Computed values

clean (010)-oriented NiSi surface (Pnma convention, b shorter than a and c), surface Ni atom (bonded to 4 Si, and to I and Ti of the adsorbate; 0.2 Å above the adsorbate-free surface's top heavy atom) beside reacted TiI4 (split into I2Ti (on Ni and Si), I (on Si) and I (on Ni)), coverage 0.89 per nm² by r²SCAN+rVV10 (remark: the thin slab distorts; the surface is metastable, as it has a lower form; other products may be lower) → length of the shortest nickel–silicon bond 2.28 Å, max. Ni-Si bond distance 2.38 Å, Ni–I bond length to the adsorbate 2.64 Å, Ni–Ti bond length to the adsorbate 2.77 Å